According to r²SCAN+rVV10, C23H38N2O in C2 has a mean Bader charge (C) of 0.15 e, a mean Bader charge (H) of 0.01 e, a mean Bader charge (O) of -1.28 e and a mean Bader charge (N) of -1.25 e. At the r2SCAN level, Ba2NiPt4Sb3 in P-4m2 shows a states at the Fermi level per eV per atom of its element (Ba 5d) of 0.38, a states at the Fermi level per eV per atom of its element (Ni 3d) of 0.76, a states at the Fermi level per eV per atom of its element (Pt 5d) of 0.31, a states at the Fermi level per eV per atom of its element (Sb 5s) of 0.032 and a states at the Fermi level per eV per atom of its element (Sb 5p) of 0.42. At the r²SCAN+U+rVV10 level, Ag2CoI4 in I-42m shows a largest spin moment within a sphere of 2.58 μB. At the r²SCAN+rVV10 level, CuPt-ordered In2SbAs in R3m shows a colour CIELAB (L*) of 69, a colour CIELAB (a*) of 3, a colour CIELAB (b*) of 2 and a colour CIELAB (C*) of 4.